Simulation summary

r²SCAN run on Sb4S3Te3 (C2/m), (010) surface, 6.1 Å film finished: workfunction = 4.66 eV
PBEsol run on NaCoO2 (Pmmn), (010) surface, 4.3 Å film finished: workfunction = 3.70 eV
PBE run on ordered NiGe0.5Si0.5 (Pmn21), (100) surface, 8.5 Å film finished: workfunction = 4.64 eV
r²SCAN run on Ru3RhCo2Al6 (P2/m), (100) surface, 18.6 Å film finished: workfunction = 4.79 eV
r²SCAN run on hcp Fe (P63/mmc), (0001) surface, 3.8 Å film (remark: doubtful) finished: workfunction = 5.14 eV [experiment: Fe (α, Im-3m): work function = 4.5 eV (thermionic)]
PBEsol run on PdNi2 (Immm), (010) surface, 3.5 Å film finished: workfunction = 5.05 eV
PBE run on Ti, film with its surfaces parallel to the (10-10) planes, about 10 Å thick finished: workfunction = 3.86 eV
optB86b-vdW run on α-Ta2C (P-3m1), (10-10) surface, 10.7 Å film finished: workfunction = 3.92 eV
PBE run on CuSn4 (Ccce), (110) surface, 11.1 Å film finished: workfunction = 4.19 eV
PBEsol run on ordered W0.5Mo0.5C (P-3m1), (10-10) surface, 7.6 Å film finished: workfunction = 4.87 eV
RPBE run on Ti3Co2NiSi3 (Amm2), (110) surface, 6.9 Å film finished: workfunction = 4.01 eV
PBEsol run on ordered W0.5Mo0.5N (Imm2), (100) surface, 4.3 Å film finished: workfunction = 4.03 eV